Task: estimate the HSEsol result for Nb3Pd2 (I4/mmm) (+3% biaxial strain in the (001) plane).
Answer: electronic DOS in a window of about ±0.2 eV centered on the Fermi energy 0.723 states/eV per atom, E_strain 30.96 meV atom⁻¹ and half-trace of the in-plane stress tensor (compression negative) 9.888 GPa

Task: estimate the optB88-vdW result for MgRhZnGa (F-43m).
Answer: electronic DOS in a window of about ±0.2 eV centered on the Fermi energy 0.397 states/eV per atom and average Fermi velocity 7.967 10⁵ m/s